According to r2SCAN+rVV10, a top Hf atom (originally bonded to 4 O and 3 Cl) carrying 4 hfac (the surface has 4 Cl fewer) on surface-chlorinated monoclinic HfO2(-111) (Cl coverage: 9.2 atoms/nm²) (simulation cell with a 1.31 nm² cross-section parallel to the surface) (remark: crowded by its periodic images; includes the strain of a crowded layer) has a net Bader charge on the Hf atom of 2.81 e, a total Bader charge on the ligands of -2.89 e, a Δz(Hf), outward positive of 5.56 angstrom and a Nb(Hf–surface), remaining of 0.0.
At the r2SCAN+rVV10 level, a top Hf atom (originally bonded to 6 O) carrying 3 OCH3 (the surface has 3 H on its O atoms) on clean monoclinic HfO2(-111) surface (simulation cell with a 1.31 nm² cross-section parallel to the surface) (remark: a state may be metastable) shows a net Bader charge on the Hf atom of 2.76 e, a total Bader charge on the ligands of -2.06 e, a Δz(Hf), outward positive of 0.33 angstrom, a shortest bond length between the Hf atom and the surface of 2.18 angstrom and a Nb(Hf–surface), remaining of 5.
At the r2SCAN+rVV10 level, a top Hf atom (originally bonded to 6 F) carrying 1 HCOO (the surface has 1 F fewer) on HfF4 surface with (100) orientation (simulation cell with a 1.52 nm² cross-section parallel to the surface) shows a net Bader charge on the Hf atom of 2.92 e, a total Bader charge on the ligands of -0.67 e, a Δz(Hf), outward positive of 0.06 angstrom, a shortest bond length between the Hf atom and the surface of 2.05 angstrom and a Nb(Hf–surface), remaining of 5.
At the r2SCAN+rVV10 level, a top Hf atom (originally bonded to 6 F) carrying 2 H (the surface has 2 F fewer) on amorphous-phase HfF4 (simulation cell with a 1.39 nm² cross-section parallel to the surface) (remark: one site of one small amorphous model) shows a net Bader charge on the Hf atom of 2.72 e, a total Bader charge on the ligands of -1.13 e, a Δz(Hf), outward positive of -0.21 angstrom, a shortest bond length between the Hf atom and the surface of 2.07 angstrom and a Nb(Hf–surface), remaining of 2.